DFT results

Mo2ZrTiSi4 (space group Pm); DFT (r2SCAN); formation energy -0.49 eV/atom
CdZn3Se3Te (space group Ima2); DFT (r2SCAN); electron band mass 0.11 m₀
Mn7Ge (space group Fm-3m); DFT (LDA); DOS near EF (about ±0.2 eV) 2.003 states/eV per atom; spin polarisation near the Fermi level 9.14 %; largest atomic spin magnetic moment 2.549 μB
Cd4SeTeS2 (space group Amm2), -0.8% biaxial strain in the (100) plane; DFT (r2SCAN); length of lattice vector a 4.366 Å; unit-cell parameter b 8.592 Å; unit cell dimension c 12.10 Å; density 5.272 g/cm³; mean nearest-neighbour distance 2.600 Å; shortest Se–X distance (X in the first shell) 2.654 Å